First-principles data

MnSrCs2I2Br4 (I4/mmm, tetragonal)
functional: LDA (VWN)
largest spin moment on one atom: 4.428 μB